{"formula": "LaLuAl2O6", "sg": "#121", "xc": "PBE", "calculated bandgap energy [eV]": 3.81}
{"formula": "ordered Mg0.4Zn0.6S", "sg": "#160", "case": "(0001) in-plane biaxial strain of -1.5%", "xc": "PBEsol", "c-axis lattice parameter [Å]": 48.09, "density [g/cm^3]": 3.346, "average nearest-neighbour interatomic distance [Å]": 2.339, "min. Mg–1NN distance [Å]": 2.385, "maximum first-shell bond length around magnesium [Å]": 2.447, "strain along the (0001) plane normal [%]": 1.077}